DFT results

DFT-r2SCAN predicts that RbCs$_5$Cl$_2$Br$_4$ [C2/m] (remark: doubtful) has a hole effective mass (harmonic mean over directions) of 1.894 m₀.

DFT (LDA) predicts that BaPbBiTaO6 [Cm] has a hole effective mass (harmonic mean over directions) of 0.484 m₀.

vdW-DF3-opt2 gives Pb$_3$SSe$_2$ [P$\bar{3}$m1] (remark: doubtful) a hole effective mass (harmonic mean over directions) of 0.117 m₀.

optPBE-vdW gives CdZnBe$_2$S$_4$ [Pm] (remark: doubtful) a hole effective mass (harmonic mean over directions) of 0.905 m₀.